formula & symmetry & system & theory & remark & effective mass of electrons [mₑ] \\
\hline
MgZnW2O8 & P2 & - & PBEsol & - & 1.63 \\
Zn2HfGeO6 & R3 & at 4 GPa & GLLB-SC & - & 0.35 \\
O10 Sb1 Ta2 V1 & #6 & - & PBE & - & 0.83 \\
Hf1 O3 Sn1 & #148 & (0001) biaxial strain, ε = +1.5% & LDA & - & 0.97 \\
Al2 B3 In1 N6 & #156 & - & SCAN & - & 0.92 \\
Al1 In1 N3 Y1 & #44 & - & PBEsol & - & 0.17 \\
I2 K4 O1 & #139 & (100) biaxial strain, ε = -1% & PBE & doubtful: the differences between the cells may be largely numerical noise or rounding & 0.34 \\
Ta3VO10 & Pm & +3% biaxial strain in the (001) plane & r²SCAN & doubtful & 4.04 \\